DFT results

According to SCAN+rVV10, SnGa3Mg4Sr4 [Pm, monoclinic] (remark: doubtful: it includes the strain energy of another functional's geometry) has an enthalpy of mixing ΔH_mix from the Pnma end members SrMgSn and SrMgGa of 6.246 meV atom⁻¹. According to PBEsol, Na6AsPS8 [Pm] has a median optical transition energy of 6.441 eV and an enthalpy of mixing ΔH_mix from the Pmn21 end members Na3AsS4 and Na3PS4 of 0.252 meV atom⁻¹. According to r2SCAN+D3(BJ)-ATM, the point defect As_Se (5-fold site) in BaSe3 [Cmcm, orthorhombic] (substituted fraction x = 1/24) (remark: doubtful: it includes the strain energy of another functional's geometry) has a substitution energy of 1.5 eV. Measurements on undoped InSe (γ, R3m) find a band gap of 1.29 eV. According to B1WC, Ta substituting for In (site 2 of 2) in γ-InSe [R3m] (1 in 14) has a calculated widest band gap in the vicinity of the Fermi level of 0.703 eV, a calculated ε(lowest unoccupied) − ε(highest occupied) of 0.703 eV, a total magnetic moment per cell of 1.996 Bohr magnetons and a largest single-site spin moment (m_max) of 1.152 Bohr magnetons. According to LDA, AuCuAg4N2Te8 [P-4, tetragonal] has a formation energy from the elements of 0.3 eV atom⁻¹. At the r2SCAN level, the point defect V_Y× in a sheet of YHBrI (periodic cell with 36 atoms) shows a total magnetic moment per cell of 3 Bohr magnetons. According to MS0, an AgBaSi(11-20) slab [P63/mmc, hexagonal] (10.9 Å thick layer) has an electronic density of states near the Fermi level (within about 0.2 eV) of 0.766 states/eV per atom. According to PBEsol, CuF3 [Im-3, cubic] has an electronic density of states near the Fermi level (within about 0.4 eV) of 0.441 states/eV per atom. According to r2SCAN+rVV10, the point defect V_O× (4-fold site) in FeRbS2O8 [P-3, trigonal] (36-atom supercell, referenced to the pure elements) (remark: not the ground state) has an E_f of 2.8 eV. According to PET-MAD-S 1.6 (machine-learned potential), the point defect Y_Au× in Ag3AuY4 [P4/mmm, tetragonal] (32-atom supercell, referenced to the pure elements) has an E_f of 3.0 eV. At the PBEsol level, an Al3Ag4(11-20) slab [R-3m, rhombohedral] (5.8 Å thick layer) shows a work function φ of 4.2 eV. According to r2SCAN, the (010) surface of Sc3CoCu2 [Cmmm] (13.4 Å film) (remark: doubtful: it includes the strain energy of another functional's geometry) has a surface energy γ of 1.3 J/m^2. At the LDA level, the (110) surface of CaYCu2Ga4 [Amm2] (8.9 Å film) shows a work function φ of 3.2 eV. According to HSE06, a PtMo4Ta5(110) slab [P4/mmm, tetragonal] (9.1 Å thick layer) (remark: doubtful: it includes the strain energy of another functional's geometry) has a surface energy γ of 2.8 J/m^2. According to HSE06, In5As2Sb3 [Cm, monoclinic] (remark: doubtful: it includes the strain energy of another functional's geometry) has a formation energy from the elements of -0.3 eV atom⁻¹. At the HSE06 level, a FeLiO3(100) slab [Pnna, orthorhombic] (4.8 Å thick layer) (remark: not the ground state) shows a magnetic moment of 0.6 Bohr magnetons per atom. At the r2SCAN+D3(BJ) level, a 2D sheet of MoWS3Se [Pmn21, orthorhombic] (number of layers: 1) shows an electron band mass of 0.40 m_e. According to PBEsol+D3(BJ), Se substituting for Te (site 3 of 4) in Cd5ZnTe6 [R3] (1 in 12) (remark: doubtful: it includes the strain energy of another functional's geometry) has a substitution energy of -0.6 eV. According to HSE06, a thin (10-10)-oriented layer of In5NiY3 (around 13 Å in thickness, indices relative to the ordered structure's axes, outermost In exchanged for Ga) has a work function φ of 3.6 eV. At the HSEsol level, the point defect Ge_Sn in Sn3Ti5 [P63/mcm, hexagonal] (substituted fraction x = 1/12) shows an electronic density of states near the Fermi level (within about 0.4 eV) of 0.494 states/eV per atom. At the PBEsol level, the point defect V_Si× (site 2 of 2) in PdPtSi2 [P21/m, monoclinic] (32-atom supercell, referenced to the pure elements) shows an E_f of 1.1 eV. At the EAM (force field) level, Al3NiCo2 [P3m1, trigonal] (remark: without LO-TO splitting) shows a maximum zone-center phonon frequency (no LO-TO splitting) of 418 cm^-1. According to PBEsol, ZnInLaTe3 [P21/m, monoclinic] has a volume of 33 A^3/atom. At the HSE06 level, a GaInS2(001) slab [C2/c, monoclinic] (11.9 Å thick layer) shows an E_vac − E_CBM of 3.5 eV.